With r²SCAN, we obtain for tetragonal Sr2MgZnP2F2 [P-4m2] (m/n superlattice, m = 1, n = 1) (remark: doubtful) a reciprocal of the direction-averaged inverse hole effective mass of 0.537 m_e.
With PBEsol+DMFT, we obtain for La2CoNiCu2Si4 [P4mm] (1 + 1 superlattice) a largest screened d-shell local moment in the paramagnetic phase of 0.115 Bohr magnetons, a maximum equal-time d-shell moment of 1.364 Bohr magnetons and a mass enhancement factor of 1.124.
With HSE06, we obtain for orthorhombic TaNbFe [Fmmm] a theoretical electronic band gap of 0.0 eV.
Calculations on monoclinic Ca2Pd2Al2SiGe [Pm] (m/n superlattice, m = 2, n = 2) with PET-OMat-S (machine-learned potential) yield a mean atomic volume of 21 Å³/atom.
With SevenNet-0 (machine-learned potential), we obtain for monoclinic PdCuTe4 [P2/m] a Hill shear modulus of 6.24 GPa, a VRH-averaged elastic modulus E of 17.87 GPa, an isotropic Poisson ratio (VRH) of 0.431, a speed of sound (longitudinal, polycrystalline) of 2.636 km/s, a transverse acoustic velocity vT in polycrystalline form of 0.916 km/s and an elastic-constant Debye temperature TD of 105.6 K.
With PET-MAD-S 1.6 (machine-learned potential), we obtain for trigonal YCu3AsP [P3m1] (m/n superlattice, m = 1, n = 1) a mean atomic volume of 16 Å³/atom.
With PET-OMat-S (machine-learned potential), we obtain for orthorhombic Mn4FeCoNi2 [Pmmm] (m/n superlattice, m = 1, n = 1) a mean atomic volume of 11 Å³/atom.
Calculations on Sc2Ru [P4/mmm] with PBEsol yield a mean atomic volume of 19 Å³/atom.